Calculated properties

r²SCAN gives the (10-11) surface of Ti6Ni7 (R-3m) (4.0 Å film) a density of states within about 0.2 eV of the Fermi level of 1.339 states/eV per atom.
r²SCAN predicts that an AuCuIn4(101) slab (P4/mmm) (14.8 Å thin film) has a density of states within about 0.2 eV of the Fermi level of 0.384 states/eV per atom.
HSE06 predicts that the (110) surface of Fe2GeSi (P4/mmm) (9.9 Å film) has a density of states within about 0.2 eV of the Fermi level of 0.266 states/eV per atom.
PBEsol predicts that a (110) film of Ba3Zn2Ge4 (about 8 Å thick (on the ordered crystal's own axes)) has a density of states within about 0.2 eV of the Fermi level of 0.586 states/eV per atom.